bare Co(0001), ordered monolayer of the phosphonic acid C6H7O3P (R-PO(OH)2 → RPO3* + H2, R = phenyl), 3.81 molecules per nm², 2 per cell / BEEF-vdW on rev-vdW-DF2 geometries (remark: this kind of calculation missed its lab check; such changes were mostly too negative) / change in work function on coating: -1.11 eV
OH-terminated amorphous HfO2 (6.7 OH nm⁻²), trichloro(cyclopentadienyl)hafnium adsorbed on a full inhibitor layer of (dimethylamino)trimethylsilane (bound by SiMe3(NMe2) + H* → SiC3H9* + C2H7N; 2.5 per nm²), 1.19 nm² surface unit cell / r2SCAN+rVV10 (remark: not checked against measurements; one patch of a glass that a learned potential made) / molecular adsorption energy (negative if bound): -0.76 eV
cubic SrTiO3 (space group Pm-3m, cubic), Ga substituting for Ti (Ga(Ti)) / r2SCAN with HSE06 band edges (remark: this method missed its lab check) / highest stable charge: 1 e / lowest stable charge: -1 e
H transfer from adsorbed SiH2Cl to the Mo/Si-terminated tetragonal MoSi2(110) surface to give SiHCl* and H* / rev-vdW-DF2 / Si-H distance in the transition state (breaking bond): 2.83 Å / magnitude of the transition state's imaginary frequency (rigid slab): 10 cm-1 / net Bader charge on the adsorbate in the transition state: -0.56 e / zero-point correction to the forward barrier: -0.07 eV